Simulation summary

* Si, Cd substitutional (Cd_Si), charge -1, spin 1/2, about Cs symmetry: DD-PBE0 on HSE06 geometries (remark: sensitive to the k-mesh) net spin on all the Cd atoms 0.11 electrons, net spin on all the Si atoms 0.89 electrons